In2GaAl3P6 (space group P31m); r²SCAN+D3(BJ)-ATM; mean electronic relative permittivity: 8.251; long-wavelength refractive index (mean over directions): 2.873